Simulation summary

According to r2SCAN+rVV10, orthorhombic palladium disulfide has a field gradient Vzz (S) of 18.3 ×10²¹ V/m², a field gradient's asymmetry (S) of 0.53, a quadrupole coupling size (S) of 30.8 MHz and a highest NQR line (S) of 16.1 MHz.
At the r2SCAN+U level, Fr2NpO2Br4 (P21/c) shows a field gradient Vzz (Fr) of 3.32 ×10²¹ V/m², a field gradient's asymmetry (Fr) of 0.49, a field gradient Vzz (O) of 1.95 ×10²¹ V/m², a field gradient's asymmetry (O) of 0.25, a quadrupole coupling size (O) of 1.21 MHz and a highest NQR line (O) of 0.357 MHz.
At the r2SCAN+U level, La₄Co₃RuO₁₂ (P1̄, #2) shows a field gradient Vzz (Ru) of 0.81 ×10²¹ V/m², a field gradient's asymmetry (Ru) of 0.36, a quadrupole coupling size (Ru) of 9.04 MHz and a highest NQR line (Ru) of 2.65 MHz.
At the DFT (r2SCAN) level, MnNi₂P (Pnma, #62) shows a field gradient Vzz (Mn) of 1.47 ×10²¹ V/m², a field gradient's asymmetry (Mn) of 0.49, a quadrupole coupling size (Mn) of 11.7 MHz, a highest NQR line (Mn) of 3.36 MHz, a field gradient Vzz (Ni) of -3.65 ×10²¹ V/m² and a field gradient's asymmetry (Ni) of 0.32.
At the r2SCAN+rVV10 level, Tl₂PbGe₂S₆ (C2/c, #15) shows a field gradient Vzz (Tl) of -5.78 ×10²¹ V/m², a field gradient's asymmetry (Tl) of 0.74, a field gradient Vzz (Pb) of 13.3 ×10²¹ V/m², a field gradient's asymmetry (Pb) of 0.02, a field gradient Vzz (Ge) of 6.20 ×10²¹ V/m² and a field gradient's asymmetry (Ge) of 0.81.
According to DFT (r2SCAN), ZrNi₄Cu (F4̄3m, #216) has a field gradient Vzz (Zr) of 0.00 ×10²¹ V/m², a field gradient Vzz (Ni) of -1.75 ×10²¹ V/m², a field gradient's asymmetry (Ni) of 0.00, a quadrupole coupling size (Ni) of 6.85 MHz, a highest NQR line (Ni) of 3.42 MHz and a field gradient Vzz (Cu) of 0.00 ×10²¹ V/m².
At the DFT (r2SCAN) level, β-V₃S shows a field gradient Vzz (S) of 2.09 ×10²¹ V/m², a field gradient's asymmetry (S) of 0.58, a quadrupole coupling size (S) of 3.50 MHz and a highest NQR line (S) of 1.85 MHz.
At the DFT (r2SCAN) level, Hf₂AgZn₃ (Fmmm, #69) shows a field gradient Vzz (Ag) of 10.9 ×10²¹ V/m² and a field gradient's asymmetry (Ag) of 0.04.
According to DFT (r2SCAN), Rb₂AcNpO₆ (Fm3̄m, #225) has a field gradient Vzz (Rb) of 0.00 ×10²¹ V/m², a field gradient Vzz (Ac) of 0.00 ×10²¹ V/m², a field gradient Vzz (Np) of 0.00 ×10²¹ V/m², a field gradient Vzz (O) of 2.95 ×10²¹ V/m², a field gradient's asymmetry (O) of 0.00 and a quadrupole coupling size (O) of 1.83 MHz.
At the r2SCAN+U+rVV10 level, lishizhenite (ZnFe₂(SO₄)₄·14H₂O) shows a field gradient Vzz (Zn) of -1.11 ×10²¹ V/m², a field gradient's asymmetry (Zn) of 0.42, a quadrupole coupling size (Zn) of 3.27 MHz, a highest NQR line (Zn) of 0.950 MHz, a field gradient Vzz (Fe) of 1.16 ×10²¹ V/m² and a field gradient's asymmetry (Fe) of 0.61.
According to DFT (r2SCAN), Ca₂Ni₃GaGe₄ (P4̄m2, #115) has a field gradient Vzz (Ca) of 1.38 ×10²¹ V/m², a field gradient's asymmetry (Ca) of 0.47, a quadrupole coupling size (Ca) of 1.36 MHz, a highest NQR line (Ca) of 0.285 MHz, a field gradient Vzz (Ga) of -2.55 ×10²¹ V/m² and a field gradient's asymmetry (Ga) of 0.00.
According to r2SCAN+rVV10, NaBa₃TaS₆ (R3̄c, #167) has a field gradient Vzz (S) of 2.62 ×10²¹ V/m², a field gradient's asymmetry (S) of 0.39, a quadrupole coupling size (S) of 4.39 MHz and a highest NQR line (S) of 2.25 MHz.